| formula | symmetry | system | method | remark | surface formation energy [J/m²] |
|---|---|---|---|---|---|
| Cd3Zn2SeTe4 | Imm2 | (010) surface, 8.8 Å film | DFT-r2SCAN | - | 0.29 |
| inverse perovskite Sr₃GeO(100) surface | Pnma, orthorhombic | 3.5 Å thick film | DFT-HSE06 | - | 0.67 |
| Sr₂AsCl(101̄0) surface | R3̄m, rhombohedral | 7.7 Å thick film | r2SCAN+D3(BJ)+SOC | doubtful: it includes the strain energy of another functional's geometry | 0.89 |
| TaNi5 | C2/m | (110) surface, 12.8 Å film | EAM (force field) | - | 2.10 |
| Sc₅Ir₄Pd(110) surface | P4/mmm, tetragonal | 8.9 Å thick film | DFT-r2SCAN | - | 1.91 |
| K₂HgTe₂(010) surface | C2/m, monoclinic | 10.6 Å thick film | DFT-HSE06 | doubtful: it includes the strain energy of another functional's geometry | 0.11 |
| MoRu₄Co(112̄0) surface | P6̄m2, hexagonal | 6.7 Å thick film | DFT-HSE06 | doubtful: it includes the strain energy of another functional's geometry | 2.62 |
| InB3N4 | P3m1 | (11-20) surface, 5.5 Å film | DFT-r2SCAN | doubtful: the cells may differ in a second way, such as a distortion that only some of them made, so their differences needn't come from the stated change | -2.00 |